Simulation summary

rev-vdW-DF2 run on antiparallel bilayer of WGe2N4 midway between AbBcBbA BaAcAaB and AbBcBbA CbBaBbC stacking, sites lettered from the bottom, anions in capitals (remark: not checked against measurements) finished: stacking energy relative to AbBcBbA BaAcAaB = 34.55 meV per unit cell, vertical distance between the nearest atomic planes of adjacent layers = 2.998 Å
RPBE on PBEsol geometries run on Nb (niobium) (space group #229), Nb-site Y impurity at the screw dislocation (b = 1/2⟨111⟩), Burgers vector 1/2⟨111⟩, line along ⟨111⟩, one defect per 8.5 Å of line (remark: the same calculation in r2SCAN missed its lab check in other metals) finished: defect–dislocation interaction energy, with attraction counted as positive = 0.36 eV
PBEsol ΔSCF on r²SCAN+rVV10 geometries run on bare θ-TaN(0001), ending in Ta, Si atom (in C4H12NSi; bonded to N and 2 C, and to 2 Ta of the surface) of reacted SiMe2(NMe2)2 (split into C4H12NSi (on Ta) and C2H6N (on Ta)), coverage 1.12 per nm² (remark: its lab check passed, but had no case like this; the surface is metastable, as it has a lower form; other products may be lower) finished: Si 2p3/2 core-level binding energy relative to E_F (calibrated against one experimental peak) = 100.29 eV
DD-RSH-CAM run on zinc-blende ZnS (space group F-43m), Te on S's site finished: ZPL energy for electron capture by the +1 charge state = 3.69 eV, lattice relaxation energy for electron capture by the +1 charge state = 0.44 eV, average phonon energy for electron capture in charge state +1 = 27 meV, lower-bound estimate of the Huang–Rhys parameter S for electron trapping in charge state +1 = 16.2, classical ΔE_b for nonradiative electron capture at charge +1 = 6.02 eV, free-to-bound emission peak (radiative electron capture, initial q = +1) = 3.25 eV